Simulation summary

We ran r2SCAN-D4//ωB97X-D3(BJ) on the reactant complex of the gas-phase protolysis TiI4 + HN(CH3)2 → Ti(N(CH3)2)I3 + HI (singlet) (remark: not checked against measurements) and found that its enthalpy at 298 K with respect to the infinitely separated reactants is -57.2 kJ mol⁻¹.